DFT results

Within HSE06, Bi2Sr2O7 (Imma, #74) (-2.4% uniaxial deformation along [001], cell otherwise fixed) (remark: without LO-TO splitting) is found to have a maximum zone-center phonon frequency (no LO-TO splitting) of 726 cm⁻¹.
Ruddlesden-Popper SnBa2O4 (I4/mmm, #139) (strained +4.5% in shear between [001] and [100]) was studied in r2SCAN, where its strain energy equals 4.516 meV/atom and its shear stress τ equals 1.954 GPa.
Within LDA, AlCo7 (Fm-3m, #225) (+1.5% [001] uniaxial strain) is found to have a N(E) within ~0.2 eV of EF of 1.523 states/eV per atom, a spin polarisation near the Fermi level of -35.35 %, a highest spin magnetic moment among all atomic sites of 1.299 μ_B and a uniaxial stress (tension positive) of 2.558 GPa.
Within PBEsol, Ba3CaH4N4 (I4mm) is found to have a formation enthalpy of -0.68 eV per atom.
In6Au2PtPd3 (Immm, #71) was studied in PBEsol, where its density equals 12.32 g/cm^3, its nearest-neighbor distance averaged over all atoms equals 2.825 Å, its lattice parameter a equals 4.648 Å, its lattice parameter b equals 6.619 Å, its cell parameter along the c axis equals 14.00 Å and its mean bond length at the Pt site for 8-fold coordination equals 2.811 Å.
Within r2SCAN, PbRb2Cl6 (P-3m1, #164) (in the Cs2PbCl6 lattice) is found to have a theoretical energy band gap of 1.65 eV.
SnPbS2 (R-3m, #166) was studied in PBEsol (remark: without LO-TO splitting), where its maximum zone-center phonon frequency (no LO-TO splitting) equals 232 cm⁻¹.
ScRhCuSi2 (I-4m2) was studied in PBEsol, where its elastic stiffness c33 equals 250.6 GPa, its elastic stiffness c44 equals 65.84 GPa, its free-carrier plasma energy averaged over all directions equals 4.696 eV, its intraband plasma frequency ωp (E ∥ ab) equals 3.986 eV, its bare c-axis plasma frequency ωp,c equals 5.864 eV and its mean ρ0 × λ over crystal directions equals 10.59 10⁻¹⁶ Ω m².